DFT results

Calculations on Ti3Ge (Pm-3n) with mBEEF yield an average DOS within approximately ±0.2 eV of the Fermi level of 1.423 states/eV per atom.